Calculated properties

Ga₂SeTe (GaSe structure) bilayer, layers ordered Te-Ga-Ga-Se then Se-Ga-Ga-Te going up, under AbbA BccB → AbbA CaaC sliding, stacking notation starts at the bottom, capitals mark anions by r2SCAN+rVV10 (remark: not checked against measurements) → sliding barrier per area 1.341 meV/Å², 2D elastic constant C11 of one layer 72.2 N/m, 2D elastic constant C12 of one layer 17.4 N/m